Calculated properties

Formula, Symmetry, Case, Theory, Lowest optical phonon at the zone centre (negative if imaginary) [cm⁻¹]
GeSi8C, R3m, +0.5% biaxial strain in the (10-10) plane, PET-OMat-S (machine-learned potential), 69.49